Calculated properties

With ωB97M-V//r2SCAN+rVV10, we obtain for the reaction O-H* + SiMe3(OMe) → O-SiMe3* + MeOH (first ligand exchange) on hydroxylated α-cristobalite SiO2(101) with 4.9 single silanols per nm² (1.63 nm² cell) (remark: not checked against measurements) an adsorption energy before reaction (negative if bound) of -0.84 eV, a reaction energy (from the separated reactants to the separated products) of -0.48 eV, a reaction energy (from the separated reactants to the adsorbed products, before desorption) of -1.27 eV and a desorption energy of the gaseous product of 0.79 eV.